* reaction [La(C5H7O2)(H2O)7]²⁺ ⇌ [La(C5H7O2)(OH)(H2O)4]⁺ + 2 H2O + H⁺ in aqueous solution, ligand, in any protonation state: acetylacetonate: PBE0-D3(BJ)/SMD//B3LYP-D4 with no outer waters and a literature proton hydration energy (remark: the same calculation in ωB97M-V/SMD missed its lab check; the method's mean absolute error on like measurements is 4.1 log units) pKa value at 25 °C 12.8
* polar orthorhombic hafnium oxide (space group Pca21), defect pair of substitutional lanthanum on the hafnium site and the oxygen vacancy, charge-state-specific ground-state geometry: DD-r²SCAN (remark: not checked against measurements) lowest eigenvalue of the elastic dipole tensor in charge state -1, with the Fermi level at the VBM (positive for lattice expansion) 10.3 eV, middle eigenvalue of the elastic dipole tensor, charge state -1, E_F at the valence band maximum (positive for lattice expansion) 16.0 eV, largest principal elastic dipole component, q = -1, Fermi level referenced to and set at the VBM (positive sign for lattice dilation) 18.3 eV
* transition state for diffusion of N into the stepped Mo(321) surface, 10.8 nitrogen atoms per square nanometre adsorbed (6 per cell), the most weakly bound one between its most stable site up to 2.15 Å deep and its most stable site 2.15 to 4.3 Å deep, the others staying on the surface: rev-vdW-DF2 (remark: a whole plane shifted sideways, so it may depend on the slab's size) lower frequency of the two N modes orthogonal to the reaction coordinate in a rigid host 535 1/cm, ν_⊥(N) (higher of two modes perpendicular to the path, fixed host) 712 1/cm
* hydroxylated α-Al2O3(0001) slab bearing 15.3 bridging OH per square nanometer of surface, band of the O-H stretch of hydrogen-bonded OH bonded to two Al (the lower in wavenumber of 2 such; one mode per cell) at the reacting site before the step O-H* + O-HfCl3* → (O)2HfCl2* + HCl (earlier: HfCl4 binds at O-H and loses Cl as HCl), A_cell = 1.4 nm²: rev-vdW-DF2 (remark: not checked against measurements) IR intensity per cell with the field normal to the surface 8.1 km/mol